α-cristobalite SiO2(101) with 4.9 single silanols per nm², reaction O-Co(iPr-amd)* + H2 → O-CoH* + HiPr-amd (co-reactant's ligand exchange; following O-H* + Co(iPr-amd)2 → O-Co(iPr-amd)* + HiPr-amd; the grafted Co is bonded to one O and one OH of the surface; iPr-amd = N,N'-diisopropylacetamidinato), 1.63 nm² cell; r²SCAN+rVV10 (remark: the reference surface isn't in its lowest form; the reference surface relaxed to a lower form); R(H-N) in the transition-state geometry, new bond: 1.42 angstrom; R(Co-H) in the transition-state geometry, new bond: 1.71 angstrom; d(H–H) at the TS (bond cleaved): 0.98 angstrom; transition-state interatomic distance of the Co–N bond broken in the reaction, smaller of two values: 2.00 angstrom; TS bond length of the longer of the two Co–N bonds that are cleaved: 2.39 angstrom; lower bound on the imaginary vibrational wavenumber of the transition state: 906 1/cm